DFT results

Task: estimate the HSE06 result for the (100) surface of Mg2Zn3SSe4 (space group Imm2) (8.0 Å film).
Answer: electron affinity (EA) 3.30 eV